Computed values

| compound | symmetry | system | functional | remark | result | experimental value |
|---|---|---|---|---|---|---|
| Fe6Co3Pt4Ni3 | Cmmm, orthorhombic | - | r2SCAN meta-GGA | - | N(E) within ~0.4 eV of EF 0.592 states/eV per atom; spin polarization ratio near the Fermi energy -59.30 %; largest single-site spin moment (m_max) 3.219 μ_B | - |
| Zr6FeAs2 | P31m, trigonal | As-site Si (Si(As)), on 1 of 6 sublattice sites | HSE06 hybrid DFT | - | N(E) within ~0.4 eV of EF 0.688 states/eV per atom | - |
| AuCu4Sn3 | Pmm2, orthorhombic | neutral Sn on the Au site (Sn(Au)), simulation box of 32 atoms | HSEsol | - | N(E) within ~0.4 eV of EF 0.290 states/eV per atom | - |
| IrPtCuAl | F-43m, cubic | - | r2SCAN+rVV10 | doubtful | N(E) within ~0.4 eV of EF 0.372 states/eV per atom | - |
| LaY2Ir7Cu2 | C2/m | Ca substituting for Y, 1 in 6 | r2SCAN meta-GGA | - | N(E) within ~0.4 eV of EF 0.683 states/eV per atom | - |
| Ru2Rh9Pt | P4/mmm, tetragonal | - | r2SCAN meta-GGA | - | N(E) within ~0.4 eV of EF 1.188 states/eV per atom | - |
| LaCo4Al | P-6m2, hexagonal | Al-site Zn (Zn(Al)), on 1 of 6 sublattice sites | DFT (PBEsol) | - | N(E) within ~0.4 eV of EF 1.183 states/eV per atom; spin polarization ratio near the Fermi energy -54.83 %; net spin magnetic moment per cell 24.08 μ_B; largest single-site spin moment (m_max) 1.397 μ_B | - |
| Ni4Si | I4/m | - | DFT (PBEsol) | - | N(E) within ~0.4 eV of EF 1.165 states/eV per atom | - |
| YNi2Zn3 | P6/mmm | Hf substituting for Y, 1 in 6 | HISS | - | N(E) within ~0.4 eV of EF 0.430 states/eV per atom | - |
| Zr2Nb2CN | P4mm, tetragonal | neutral C on the N site (C(N)), simulation box of 24 atoms | r2SCAN+SOC | - | N(E) within ~0.4 eV of EF 0.637 states/eV per atom | - |
| Fe3Al | Immm, orthorhombic | - | DFT-LDA | - | N(E) within ~0.4 eV of EF 1.205 states/eV per atom; spin polarization ratio near the Fermi energy -2.78 %; largest single-site spin moment (m_max) 2.177 μ_B | Fe3Al (bcc, CsCl superlattice): ordered moment = 2.14 μB (for Fe, Fe II site) |
| TaNb5Co4Cu2 | I4/mmm, tetragonal | - | DFT (PBEsol) | - | N(E) within ~0.4 eV of EF 1.027 states/eV per atom; max. Γ phonon freq. (computed cell) 254.4 cm^-1; mixing energy relative to Ta3Co2Cu and Nb3Co2Cu in the P4/mmm structure -3.913 meV atom⁻¹ | - |